Formula & Space group & Functional & Calculated bandgap [eV] & experimental value \\
\hline
Ba6Sr3Pb3Cu6Sn6Sb2S32 & P1, No. 1 & DFT-HSE06 & 2.17 & - \\
YTaNb2O6 & C2221, No. 20 & DFT-HSE06 & 2.27 & - \\
Ti2O3 & Pnma, No. 62 & r²SCAN+U & 0.48 & Ti2O3 (R-3c): band gap = 0.1 eV \\
K2BaOs4O12 & R-3 & DFT-HSE06 & 2.12 & - \\